{"formula": "methylated amorphous SiO2 (a model of SiOCH), with 2.8 Si-CH3 and 1.4 OH per nm²", "case": "dicarbonyl(cyclopentadienyl)cobalt adsorbed on a full inhibitor layer of bis(dimethylamino)dimethylsilane (bound by SiMe2(NMe2)2 + H* → SiC4H12N* + C2H7N; 0.7 per nm²), 1.45 nm² cell", "xc": "transition-state theory on optB88-vdW//r2SCAN+rVV10", "remark": "not checked against measurements; one patch of a glass that a learned potential made; the slab may have a lower form; with estimated vibrations", "Arrhenius activation energy of molecular desorption at 250 °C [eV]": 0.63, "base-10 logarithm of the rate constant for desorption of the intact molecule in s⁻¹ at 150 °C": 9.7, "base-10 logarithm of the rate constant for desorption of the intact molecule in s⁻¹ at 250 °C": 11.1, "base-10 logarithm of the rate constant for desorption of the intact molecule in s⁻¹ at 350 °C": 12.1}